Computed values

Crystal, Space group, Method, Remark, Result
ordered Mg0.5Hg0.5Se0.5Te0.5, P3m1, DFT (PBEsol), without LO-TO splitting, highest zone-center phonon frequency 280 cm-1
Sn3S4Se2, Cm, HSE06+D3(BJ), -, theoretical band gap 1.64 eV
hcp copper, -, r2SCAN meta-GGA, -, density of states within about 0.2 eV of the Fermi level 0.308 states/eV per atom; mean Fermi velocity 10.11 10⁵ m/s
BaCaTi2O6, Imm2, HSE06 hybrid DFT, -, theoretical band gap 3.80 eV